Computed values

[r2SCAN+SOC] ScHfRhZn in P4mm: density of electronic states g(E) within roughly 0.4 eV on either side of the Fermi level = 0.631 states/eV per atom
[optB88-vdW] BaPbCl4(101) in P4/mmm, t_film = 4.1 Å: theoretical direct band gap = 3.154 eV
[r2SCAN+D3(BJ)-ATM+SOC] Hf2NbAg in P4/mmm: density of electronic states g(E) within roughly 0.4 eV on either side of the Fermi level = 0.975 states/eV per atom
[SCAN] V2WB6 in P6/mmm, titanium at the vanadium position (Ti_V), substitution level 1/6 (remark: doubtful: it includes the strain energy of another functional's geometry): substitution energy E_sub = -1.20 eV
[LDA] ordered Sn0.5Ge0.5(001) in Pmma, 6.2 Å layer with hydrogen surface passivation: ionization potential = 4.99 eV
[r2SCAN+D3(BJ)-ATM] Ca2ZnSn in P4/mmm, neutral calcium-site vacancy (V_Ca), 32 atoms per supercell: density of electronic states g(E) within roughly 0.4 eV on either side of the Fermi level = 0.344 states/eV per atom
[PBEsol] Ru5Ir4 in I4/mmm, (100) surface, 12.1 Å film: surface energy per unit area = 3.45 J/m^2
[HSE06] MnPdP in P4/nmm, (100) surface, 3.6 Å film (remark: doubtful): density of electronic states g(E) within roughly 0.2 eV on either side of the Fermi level = 0.154 states/eV per atom
[WC] Au5Sn4(001) in I4/m, t_film = 8.1 Å (remark: doubtful): density of electronic states g(E) within roughly 0.2 eV on either side of the Fermi level = 0.401 states/eV per atom
[r2SCAN] Zn3S2Se in Cmc21, (110) surface, 7.6 Å film: theoretical VBM–CBM gap = 3.03 eV
[LDA] YNi2SiP in I4mm: density of electronic states g(E) within roughly 0.4 eV on either side of the Fermi level = 0.485 states/eV per atom
[HISS] Cd2HgSeTe2 in P3m1, zinc at the mercury position (Zn_Hg) (next to 4 Te), x_Zn = 25%: theoretical widest band gap in the vicinity of the Fermi level = 0.651 eV, theoretical HOMO-LUMO energy gap ΔEHL = 0.651 eV